[r2SCAN] LiScSiO4 (space group #62): LTC in the direction of easiest heat flow at 300 K from the phonon Boltzmann equation at the r2SCAN level = 5.48 W/m-K
[r2SCAN] K5Au4Cd4 (space group #87): bulk modulus B = 22 GPa